First-principles data

| formula | system | method | remark | result |
|---|---|---|---|---|
| free-standing HfO2 slab (parent phase: tetragonal P42/nmc, orientation: (101), cation layers: 8) | indices w.r.t. 3.6×3.6×5.2 Å cell, O swapped for 2 F on both sides, 4× per side per 45 Å² | one-shot HSE06 on r2SCAN+rVV10 orbitals and geometries | not checked against measurements | energy of the uncleaved crystal above the bulk monoclinic phase (space group P21/c) 155.5 meV per cation |
| a free-standing (111) film of 6 cation layers cut from polar orthorhombic (Pca21) ZrO2 | polar axis c, bare | PBEsol on r2SCAN+rVV10 geometries | not checked against measurements | energy of the uncleaved crystal above the bulk monoclinic phase (space group P21/c) 52.3 meV per cation; difference in vacuum energy level, positively poled face minus negatively poled face -1.65 eV |